First-principles data

Crystal, Symmetry, Functional, Mean atomic volume [A^3/atom]
hexagonal PrMg₃₅B₇₂, No. 191, r2SCAN, 9.7